Ti4SiN3 (P63/mmc), element: Si / r²SCAN, harmonic / root-mean-square displacement of Si along one axis at 298 K by r2SCAN 0.093 Å